Simulation summary

1. tetragonal Fe2LaSiP [I4mm, tetragonal]: DFT-r2SCAN (remark: With all its spins parallel, the crystal lies 71 meV per spin above this order in r2SCAN, which is far less than in the model. So its spins don't follow the model, and none of these values can be relied on) antiferromagnetic ordering temperature 323 K
2. alpha-quartz silicon dioxide, F–N complex (F_O–N_O): DFT-HSE06 M_tot (q = +2) 2 μ_B
3. HgCd3S4 [Pmn21]: r2SCAN+rVV10 electric field gradient V_zz at Hg 0.37 ×10²¹ V/m², asymmetry parameter of the electric field gradient at Hg 0.14, magnitude of C_Q(Hg) 3.45 MHz, highest-frequency Hg NQR line 1.73 MHz
4. monoclinic CrK2F8 [C2/m, monoclinic]: DFT-r2SCAN electron effective mass m_e* along the c direction 6.5 m0
5. monoclinic TiCsBr3 [C2/m, monoclinic]: r2SCAN+SOC magnetocrystalline anisotropy energy per unit volume 0.015 MJ/m³, magneto-crystalline anisotropy energy E_MCA 0.015 meV per magnetic atom
6. β-gallium(III) oxide, Zr–vacancy complex (Zr_Ga–Vac_O): DFT-HSE06 (remark: Zr_Ga–v_O(+3) is lower with its parts further apart; Zr_Ga–v_O(+2) is lower with its parts further apart) metastable (3+/2+) charge transition level above the VBM 3.12 eV, metastable (3+/2+) charge transition level below the CBM 1.08 eV
7. orthorhombic Y4C2Sb [Cmcm, orthorhombic]: DFT-r2SCAN total DOS at the Fermi energy calculated with SOC 0.07 per eV per atom
8. orthorhombic Ba2KO [Cmme, orthorhombic]: r2SCAN+rVV10 resistivity × MFP, worst axis 140 ×10⁻¹⁶ Ω m², spin polarization of the current -13 %
9. rhombohedral CrV12 [R-3m, rhombohedral]: DFT-r2SCAN Curie temperature (Tc) 364 K
10. tetragonal Al4IrLaSi2 [P4/mmm, tetragonal], 193Ir Mössbauer spectrum: DFT-r2SCAN Ir quadrupole splitting 1.54 mm/s, electric field gradient V_zz at Ir 9.96 ×10²¹ V/m², asymmetry parameter of the electric field gradient at Ir 0.00
11. tetragonal Co2FeW [P4/mmm, tetragonal]: r2SCAN+SOC magnetocrystalline anisotropy energy per unit volume -0.96 MJ/m³, magneto-crystalline anisotropy energy E_MCA -0.28 meV per magnetic atom
12. Sr2Fe2Ge2C [C2/m]: DFT-r2SCAN antiferromagnetic ordering temperature 311 K, mean-field estimate of the ordering temperature 761 K, spin-wave bandwidth 225 meV, fastest spin-wave speed 80 km/s
13. PoO2 [Fm-3m], interstitial Po, in the growth that favours it most: r2SCAN with HSE06 band edges ΔE_f(q = +2) with the Fermi energy at the VBM 0.91 eV
14. cubic Cu2Mg [Fd-3m, cubic]: r2SCAN+D3 bulk modulus B 111 GPa; vs measured: bulk modulus 88 GPa (single crystal, 300 K, adiabatic, from single-crystal elastic constants)
15. non-crystalline In12Se88 (at.%): DFT-r2SCAN static dielectric constant ε_0 10.911
16. tetragonal Pt6NiCo [P4/mmm, tetragonal]: r2SCAN+SOC orbital magnetic moment of cobalt with spins along c 0.048 μ_B, orbital magnetic moment of nickel with spins along c 0.044 μ_B, cobalt orbital moment m_orb for S ∥ a 0.054 μ_B, nickel orbital moment m_orb for S ∥ a 0.014 μ_B
17. monoclinic PbCoP2O8 [C2/m, monoclinic]: r2SCAN+U energy offset ΔE to the next same-spin valence band 0.14 eV
18. hexagonal ordered Ge0.5Si0.5 [P-6m2, hexagonal]: DFT-r2SCAN (remark: signs depend on the cell's orientation) d22 (SHG) -1.36 pm/V
19. cubic ordered GaAs0.25P0.75 [P-43m, cubic], Ga-site Mn (Mn_Ga), in the growth that favours it most: r2SCAN with HSE06 band edges ΔE_f(q = +1) with the Fermi energy at the VBM 1.35 eV, ΔE_f(q = 0) with the Fermi energy at the VBM 1.27 eV
20. tetragonal Ir4MnCa2P3 [P-4m2, tetragonal]: r2SCAN+SOC manganese orbital moment m_orb for S ∥ a 0.028 μ_B
21. orthorhombic BeCsF3 [Pnma, orthorhombic], hole carriers: HSE06+SOC (remark: The holes are so heavy that they may hop rather than move in bands, which the calculation assumes) thermoelectric power (TEP) at 900 K with doping of 1e+18 per cubic centimetre 881 μV/K, thermoelectric power (TEP) at 900 K with doping of 1e+19 per cubic centimetre 682 μV/K, thermoelectric power (TEP) at 900 K with doping of 1e+20 per cubic centimetre 484 μV/K, thermoelectric power (TEP) at 900 K with doping of 1e+21 per cubic centimetre 286 μV/K
22. monoclinic AuSb2S2 [P2_1/m, monoclinic]: r2SCAN+rVV10 C22 75.1 GPa
23. rhombohedral BiInRbH [R3m, rhombohedral]: r2SCAN+rVV10 total DOS at the Fermi energy calculated with SOC 0.003 per eV per atom
24. tetragonal RuFe2MgC [P4/mmm, tetragonal]: r2SCAN+SOC m_orb(Fe) for M ∥ [1 −1 0] 0.050 μ_B
25. orthorhombic magnesium orthovanadate (Mg3V2O8) [Cmce, orthorhombic]: DFT-r2SCAN hole effective mass including the polaron correction 15 m0
26. tetragonal Mg7CuO8 [P4/mmm, tetragonal]: DFT-r2SCAN Curie temperature (Tc) 81 K, mean-field estimate of the ordering temperature 358 K, spin-wave bandwidth 571 meV
27. CaNi2Si [P63/mmc], neutral Si vacancy, Si-rich: DFT-r2SCAN (remark: ends as Ni on Si's site, 4.6 Å from a vacancy of Ni) net magnetic moment change Δμ 0.0 μ_B
28. I4_1md niobium phosphide (001) grown on P4/nmm zirconium silicon sulfide (001): r2SCAN+rVV10 (remark: the work of separation and contact potential missed their lab checks) work of separation W_sep 0.87 J m⁻², work function difference (film minus the substrate) -0.33 eV
29. Se2O5 [P21/c], O vacancy, site 4e at 0.21 0.61 0.88, in equilibrium with the phases into which the crystal would decompose: r2SCAN+rVV10 with HSE06 band edges (remark: From another starting structure this defect rearranged the whole cell, so a lower form exists, its energies are upper limits, and its levels may be wrong) ΔE_f(q = +2) with the Fermi energy at the VBM -1.69 eV, ΔE_f(q = +1) with the Fermi energy at the VBM -0.55 eV
30. orthorhombic NiCu2S3 [Imm2, orthorhombic]: DFT-r2SCAN Curie-Weiss temperature θ_CW 28 K
31. a-Ti0.7Y0.3O1.85 in contact with AlGaAs2: DFT-r2SCAN (remark: a learned potential made the glass; this method failed its lab check) gate dielectric density 3.979 g/cc, ε_inf (insulator) 4.417
32. titanium disulfide/1L lead iodide junction: r2SCAN+rVV10 with HSE06 band edges (remark: this method failed a lab check: a barrier's change between two contacts, against spectra) electron injection barrier 1.539 eV